a-SiO2 with F coverage of 4.1 nm⁻², N atom (bonded to H and 2 C; donating an H bond to F) of intact adsorbed imidazole, adsorbed at an areal density of 0.69/nm² by r2SCAN ΔSCF on r2SCAN+rVV10 geometries (remark: its lab check passed, but had no case like this; one small patch, and a learned potential made the glass; the surface is metastable, as it has a lower form) → core-level N 1s binding energy (from the vacuum level of the adsorbate-free surface, calibrated to one measured line) 407.82 eV
β-Si3N4(0001) surface with 6.0 NH2 and 6.0 NH groups per nm², N atom (in C4H14N3Zr; bonded to 2 C and Zr; one of 2 alike) of the adsorbed product of the step N-Zr(NMe2)3* + NH3 → N-Zr(NH2)(NMe2)2* + HNMe2 (earlier: Zr(NMe2)4 binds at N-H and loses NMe2 as HNMe2), adsorbed at an areal density of 0.67/nm² by r2SCAN ΔSCF on r2SCAN+rVV10 geometries (remark: its lab check passed, but had no case like this; the product may have lower forms) → core-level N 1s binding energy (from the vacuum level of the adsorbate-free surface, calibrated to one measured line) 401.14 eV, core-level N 1s binding-energy shift (relative to the substrate's own line) 0.72 eV, initial-state part of the N 1s shift (relative to the substrate's own line) 0.42 eV, final-state (screening) part of the N 1s shift (relative to the substrate's own line) 0.30 eV